r2SCAN gives Tl2CuCl2Br2 (I4/mmm, no. 139) a density of electronic states g(E) within roughly 0.4 eV on either side of the Fermi level of 0.367 states/eV per atom. r²SCAN+SOC predicts that Sb at the Bi position in Pt2Bi3Te (P-3, no. 147) (1 in 18) has a density of electronic states g(E) within roughly 0.4 eV on either side of the Fermi level of 0.458 states/eV per atom. r²SCAN+rVV10 predicts that Ta8V8Fe5Co3 (P422, no. 89) has a density of electronic states g(E) within roughly 0.4 eV on either side of the Fermi level of 1.130 states/eV per atom and an enthalpy of mixing ΔH_mix from the P4/nbm end members TaVCo and TaVFe of -1.075 meV per atom. HSE12s gives In3Te4 (R-3m, no. 166) a density of electronic states g(E) within roughly 0.4 eV on either side of the Fermi level of 0.197 states/eV per atom. LDA gives a neutral Nb vacancy (6-fold site) in a sheet of Nb2CSSe (35-atom cell) a density of electronic states g(E) within roughly 0.4 eV on either side of the Fermi level of 0.322 states/eV per atom. PBEsol gives Zr2CoNiSb2 (Fdd2, no. 43) a density of electronic states g(E) within roughly 0.4 eV on either side of the Fermi level of 0.478 states/eV per atom. HSE12s+SOC gives a neutral Hf-site vacancy in Be17Hf2 (R-3m, no. 166) (38-atom cell) a density of electronic states g(E) within roughly 0.4 eV on either side of the Fermi level of 0.150 states/eV per atom. mBEEF gives CaNbO3 (Pnma, no. 62) a density of electronic states g(E) within roughly 0.4 eV on either side of the Fermi level of 0.352 states/eV per atom. PBEsol predicts that Pd substituting for Au in La2AuIn8 (P4/mmm) (1 in 4) has a density of electronic states g(E) within roughly 0.4 eV on either side of the Fermi level of 0.442 states/eV per atom. rVV10 gives a neutral S-site vacancy (site 3 of 6) in MoReS3Se (Cm, no. 8) (24-atom cell) a density of electronic states g(E) within roughly 0.4 eV on either side of the Fermi level of 0.406 states/eV per atom. PBEsol predicts that HfTaNbWC4 (Cm) has a density of electronic states g(E) within roughly 0.4 eV on either side of the Fermi level of 0.316 states/eV per atom, a VRH shear modulus G of 222.4 GPa, a VRH-averaged elastic modulus E of 543.4 GPa, a largest normal-mode wavenumber at the simulation cell's Brillouin-zone center of 692.2 cm-1, an enthalpy of mixing ΔH_mix from the Cm end members HfNb2WC4 and HfTa2WC4 of -1.082 meV per atom and a ν_VRH of 0.222. HSE06 gives a neutral Rh-on-Ga antisite in Y2RhGa6 (P-3) (27-atom cell) a density of electronic states g(E) within roughly 0.4 eV on either side of the Fermi level of 0.408 states/eV per atom. MS1 gives neutral antisite Cu on the Rh sublattice (next to 6 Al and 2 Cu) in Rh6CuAl5 (C2/m, no. 12) (36-atom cell) a density of electronic states g(E) within roughly 0.4 eV on either side of the Fermi level of 0.221 states/eV per atom. r²SCAN+SOC predicts that I at the Te position in Nb2Te (P4/nmm, no. 129) (1 in 8) has a density of electronic states g(E) within roughly 0.4 eV on either side of the Fermi level of 0.646 states/eV per atom. HISS predicts that ordered Ir2RhCoAl3.5Ga0.5 (Cm, no. 8) (middle pair) (remark: doubtful) has a density of electronic states g(E) within roughly 0.4 eV on either side of the Fermi level of 0.251 states/eV per atom. r²SCAN+rVV10 predicts that Pb at the vanadium position in rutile VO2 (P42/mnm, no. 136) (1 in 8) has a density of electronic states g(E) within roughly 0.4 eV on either side of the Fermi level of 0.349 states/eV per atom, a spin polarization near EF of 98.47 %, a net μ_spin per cell of 7 Bohr magnetons and a largest on-site spin moment of 1.062 Bohr magnetons. PBEsol gives CoPd2Pt2Ni4 (Imm2) a density of electronic states g(E) within roughly 0.4 eV on either side of the Fermi level of 1.368 states/eV per atom, a spin polarization near EF of -57.41 %, a largest on-site spin moment of 1.986 Bohr magnetons and an enthalpy of mixing ΔH_mix from the I4/mmm end members CoPt4Ni4 and CoPd4Ni4 of -6.469 meV per atom. r²SCAN+SOC gives neutral antisite Bi on the Sn sublattice in Sc4SnBiN2 (P-6m2, no. 187) (32-atom cell) a density of electronic states g(E) within roughly 0.4 eV on either side of the Fermi level of 0.454 states/eV per atom. PBEsol predicts that Ge substituting for Ga in Mn2Co3Ga (P-3m1) (1 in 6) has a density of electronic states g(E) within roughly 0.4 eV on either side of the Fermi level of 0.668 states/eV per atom, a spin polarization near EF of 73.29 %, a net μ_spin per cell of 49.01 Bohr magnetons and a largest on-site spin moment of 2.681 Bohr magnetons. HISS gives Co substituting for Si (next to 2 Si and 6 Zr) in ZrSi2 (C2/c) (1 in 20) a density of electronic states g(E) within roughly 0.4 eV on either side of the Fermi level of 0.172 states/eV per atom, a spin polarization near EF of 0.31 %, a net μ_spin per cell of 1.919 Bohr magnetons and a largest on-site spin moment of 1.871 Bohr magnetons. HSEsol gives MoVS3Se (Cm, no. 8) a density of electronic states g(E) within roughly 0.4 eV on either side of the Fermi level of 0.338 states/eV per atom. PBEsol predicts that Zr6IrSb2 (P-62m, no. 189) has a density of electronic states g(E) within roughly 0.4 eV on either side of the Fermi level of 0.803 states/eV per atom. r2SCAN gives neutral C at an interstitial site in ZnAl (P4/nmm, no. 129) (32-atom cell) (remark: doubtful) a density of electronic states g(E) within roughly 0.4 eV on either side of the Fermi level of 0.298 states/eV per atom. HSE06 gives MgAgSe2O6 (C2/m, no. 12) a density of electronic states g(E) within roughly 0.4 eV on either side of the Fermi level of 0.177 states/eV per atom.